{"compound": "Ru5ZnAl7", "space_group": "P-1", "method": "r2SCAN", "magnetic moment per atom [Bohr magnetons per atom]": 0.00}
{"compound": "Cd2ZnSe3", "space_group": "Cc", "method": "HSE06", "magnetic moment per atom [Bohr magnetons per atom]": 0.00}